| Crystal | Space group | Functional | Remark | Mixing enthalpy with respect to Pm-3m SrTiO3 and Pm-3m BaTiO3 [meV per atom] |
|---|---|---|---|---|
| ordered Ba0.5Sr0.5TiO3 | Fm-3m | DFT-PBE | doubtful: the cell and its end members may not have kept one structure | 7.495 |